## Ge(111)/cubic HfO2(111) stack
r2SCAN+rVV10 results
work of interfacial separation: 0.927 J m⁻²
d_min (film–substrate): 1.87 Å
dipole potential step across the interface: 0.0177 eV

## BaSe(100)/hexagonal CdS(10-10) stack
r2SCAN+rVV10 results
work of interfacial separation: 0.528 J m⁻²
d_min (film–substrate): 2.65 Å
dipole potential step across the interface: -1.44 eV

## KCl(100)/Sc2O3(100) stack
r2SCAN+rVV10 results
work of interfacial separation: 0.942 J m⁻²
d_min (film–substrate): 2.47 Å
dipole potential step across the interface: 0.149 eV

## RbCl(100)/SrSe(100) stack
r2SCAN+rVV10 results
work of interfacial separation: 0.578 J m⁻²
d_min (film–substrate): 3.11 Å
dipole potential step across the interface: -1.41 eV

## InSb(110)/Mg2Sn(110) stack
r2SCAN+rVV10 results
work of interfacial separation: 1.18 J m⁻²
d_min (film–substrate): 2.87 Å
dipole potential step across the interface: 0.263 eV

## Xe(100)/RuSe2(100) stack
r2SCAN+rVV10 results
work of interfacial separation: 0.295 J m⁻²
d_min (film–substrate): 3.26 Å
dipole potential step across the interface: -1.03 eV

## Ag(111)/NaMgF3(101) stack
r2SCAN+rVV10 results
remark: this method failed a lab check: work of separation
work of interfacial separation: 0.464 J m⁻²

## WSe2(0001)/CdZnTe2(100) [zincblende (110)] stack
r2SCAN+rVV10 results
work of interfacial separation: 0.218 J m⁻²
d_min (film–substrate): 3.50 Å
dipole potential step across the interface: -0.0339 eV

## NaI(110)/BaSiN2(010) stack
r2SCAN+rVV10 results
work of interfacial separation: 0.432 J m⁻²
d_min (film–substrate): 2.50 Å
dipole potential step across the interface: 2.05 eV

## Pnma PbBr2(101) on P-3m1 Pd3P2S8(0001)
r2SCAN+rVV10 results
work of interfacial separation: 0.144 J m⁻²
d_min (film–substrate): 3.17 Å
dipole potential step across the interface: 0.195 eV

## Au(111)/CuAlS2(110) stack, lattice match 2
r2SCAN+rVV10 results
remark: this method failed a lab check: work of separation
work of interfacial separation: 0.920 J m⁻²

## Fm-3m Co(111) on P63/mmc BN(0001)
r2SCAN+rVV10 results
remark: this method failed a lab check: work of separation
work of interfacial separation: 1.07 J m⁻²

## Im-3m W(110) on Fddd TiSi2(010)
r2SCAN+rVV10 results
work of interfacial separation: 4.37 J m⁻²
d_min (film–substrate): 2.42 Å
interfacial contact potential: 0.461 eV

## Bi(0001)/GaP(111)B stack
r2SCAN+rVV10 results
remark: this method failed a lab check: work of separation
work of interfacial separation: 0.630 J m⁻²

## SnO2(101)/BaSb2O6(11-20) stack
r2SCAN+rVV10 results
work of interfacial separation: 1.38 J m⁻²
d_min (film–substrate): 2.04 Å
dipole potential step across the interface: 1.30 eV

## Ir(001)/HfO2(001) (tetragonal zirconia type) interface
r2SCAN+rVV10 results
remark: this method failed a lab check: a work of adhesion's change between two substrates
work of separation (WoS): 1.82 J m⁻²
work of adhesion Wad (at most 2γ_metal): 1.82 J m⁻²
contact angle θ: 119 degrees

## Fm-3m Rb2Te(111) on R-3m Th3N4(0001)
r2SCAN+rVV10 results
work of interfacial separation: 0.279 J m⁻²
d_min (film–substrate): 2.90 Å
dipole potential step across the interface: -1.67 eV

## Bi2MoO6(100)/SrTiO3(100) stack
r2SCAN+rVV10 results
work of interfacial separation: 1.50 J m⁻²
d_min (film–substrate): 1.94 Å
dipole potential step across the interface: 0.331 eV

## Fm-3m NaBr(100) on Fm-3m GeTe(100)
r2SCAN+rVV10 results
work of interfacial separation: 0.369 J m⁻²
d_min (film–substrate): 3.25 Å
dipole potential step across the interface: -0.363 eV

## HgCdO2(100)/SnO2(110) stack
r2SCAN+rVV10 results
work of interfacial separation: 0.958 J m⁻²
d_min (film–substrate): 2.10 Å
dipole potential step across the interface: -0.551 eV

## SrF2(111)/cubic CdS(111)A stack, lattice match 2
r2SCAN+rVV10 results
work of interfacial separation: 0.701 J m⁻²
d_min (film–substrate): 2.33 Å
dipole potential step across the interface: -0.221 eV

## Pm-3m SrMnO3(100) on C2/c K2PaF7(11-1)
r2SCAN+rVV10 results
work of interfacial separation: 0.729 J m⁻²
d_min (film–substrate): 1.92 Å
dipole potential step across the interface: 0.776 eV

## Mg(0001)/cubic ZnS(110) stack
r2SCAN+rVV10 results
remark: this method failed a lab check: work of separation
work of interfacial separation: 0.718 J m⁻²

## ZnO(10-10)/AlN(10-10) stack
r2SCAN+rVV10 results
work of interfacial separation: 4.36 J m⁻²
d_min (film–substrate): 1.82 Å
dipole potential step across the interface: -0.0911 eV